Simulation summary

Task: estimate the PET-MAD-S 1.6+D3(BJ) (machine-learned potential) result for Fr2CsK3Cl6 [C2/m] (remark: without LO-TO splitting).
Answer: top optical phonon 141 cm⁻¹